First-principles data

With PBEsol at r2SCAN's lattice, we obtain for a C–Ga defect pair (C<sub>O</sub>–Ga<sub>Hf</sub>) in HfO<sub>4</sub>Zr (Pc) (C1-symmetry defect of charge +3 at a 3-fold coordinated oxygen site, polar orthorhombic structure with alternating (001) layers of hafnium and zirconium) (remark: the structure may be metastable in r2SCAN) an average distance between the defect C atom and 3 neighboring O atoms of 1.421 Å.